With the study of a defect (r2SCAN+rVV10, along one configuration coordinate), we obtain for Zn on Ga's site in RbGaS2 (C2/c) a Huang-Rhys factor of the defect of 34.0.

Calculations on a Li dopant on a Zn site in CuMg4Zn12Be2AlTe20 (I-4) with the study of a defect (r2SCAN, along one configuration coordinate) yield a Huang-Rhys factor of the defect of 6.9 and a room-temperature linewidth of the acceptor emission band of 0.22 eV.

With the study of a defect (r2SCAN, along one configuration coordinate), we obtain for an As dopant on a Se site in Zn2Al2Se5 (C2) a Huang-Rhys factor of the defect of 19.9 and a room-temperature linewidth of the acceptor emission band of 0.40 eV.

With the study of a defect (r2SCAN+rVV10, along one configuration coordinate), we obtain for Sb on Te's site in BeTe (P63mc) a Huang-Rhys factor of the defect of 4.8 and a room-temperature linewidth of the acceptor emission band of 0.31 eV.

With the study of a defect (r2SCAN, along one configuration coordinate), we obtain for a Ca dopant on a La site in weberite-type La3TaO7 a Huang-Rhys factor of the defect of 35.8 and a room-temperature linewidth of the acceptor emission band of 0.77 eV.

Calculations on P on S's site in NaAgBeSiS4 (Pc) with the study of a defect (r2SCAN, along one configuration coordinate) yield a Huang-Rhys factor of the defect of 9.1 and a room-temperature linewidth of the acceptor emission band of 0.39 eV.

Calculations on B on C's site in C2F4 (P21/c) with the study of a defect (r2SCAN+rVV10, along one configuration coordinate) yield a Huang-Rhys factor of the defect of 3.6 and a room-temperature linewidth of the acceptor emission band of 0.83 eV.

With the study of a defect (r2SCAN+rVV10, along one configuration coordinate), we obtain for a Ge dopant on an As site in aluminum arsenide (P63mc) a Huang-Rhys factor of the defect of 7.0 and a room-temperature linewidth of the acceptor emission band of 0.30 eV.